First-principles data

When monoclinic Sc4AsP2Se in P2/m is calculated with r²SCAN, the ρλ figure of merit along the worst transport axis is 23.7 ×10⁻¹⁶ Ω m².
We ran r²SCAN on tetragonal Pt6TlSn in P4/mmm and found that its ρλ figure of merit along the worst transport axis is 22.2 ×10⁻¹⁶ Ω m².